Formula	Space group	Case	Functional	Energy of Bi³⁺'s A band in absorption [eV]
monoclinic Sr₂ScInO₄F₂	P2₁/c, No. 14	-	r²SCAN with spin-orbit coupling, ΔSCF scaled to measurement	3.17
triclinic SrLaTaO₄F₂	P1̄, No. 2	-	r²SCAN with spin-orbit coupling, ΔSCF scaled to measurement	4.67
monoclinic LiLa₂YTa₂O₈F₄	C2/c, No. 15	ion: Bi3+	r²SCAN with spin-orbit coupling, ΔSCF scaled to measurement	4.78
rhombohedral scandium carbodiimide (Sc₂(CN₂)₃)	R3̄c, No. 167	-	r²SCAN with spin-orbit coupling, ΔSCF scaled to measurement	3.13
rhombohedral Sc₅Hf₃O₉N₃	R3̄, No. 148	ion: Bi3+	r²SCAN with spin-orbit coupling, ΔSCF scaled to measurement	2.47
triclinic CaLaTaO₄F₂	P1̄, No. 2	-	r²SCAN with spin-orbit coupling, ΔSCF scaled to measurement	4.75